Calculations on a (101) slab of Mn<sub>2</sub>NiAl<sub>3</sub> (space group No. 123) (8.0 Å film) with LDA (remark: doubtful: it includes the strain energy of another functional's geometry) yield a specific surface energy of 2.51 J m-2.
With PBEsol, we obtain for a (100)-cut slab of Ta<sub>4</sub>Co<sub>5</sub> (about 12 Å thick ({110} on the underlying cubic axes), with Ni for the outermost Co) an average nearest-neighbor distance of 2.495 Å, a height difference Δz between the highest and lowest atoms of 10.70 Å and a distance from a substituted site to the nearest host atom in the film of 2.487 Å.
With r2SCAN, we obtain for the (010) surface of Ca2Zn3In (space group Cm) (9.1 Å film) a DOS near E<sub>F</sub> (about ±0.2 eV) of 0.591 states/eV per atom.
Calculations on a (010) slab of Ag<sub>2</sub>NiGaF<sub>8</sub> (space group No. 65) (7.4 Å film) with r2SCAN yield a specific surface energy of 0.19 J m-2.